First-principles data

Q: What does r2SCAN + Landauer transport give for Zn at the interface of a Σ13 (431)[-111] symmetric tilt bicrystal of fcc Cu (dopant on Cu site, 3.07 dopant atoms/nm²) (remark: this method missed its lab check on pure metals' clean boundaries; may not be converged)?
A: The segregation-induced change in GB specific resistance is -0.012 fΩ m², the area-specific resistance is 0.129 fΩ m², the R̄ is 13.0 % and the ballistic Landauer conductance per unit area is 1.006 ×10¹⁵ S/m².